Simulation summary

r2SCAN+rVV10 gives Mg-Si codoped zincblende AlN with 25% and 25% of the cations replaced, respectively (stress-free, one quasi-random Al24Mg12Si12N48 cell) an average Bader charge per Al atom of 2.49 e, an average Bader charge per Si atom of 3.13 e, an average Bader charge per Mg atom of 1.69 e and an average Bader charge per N atom of -2.45 e.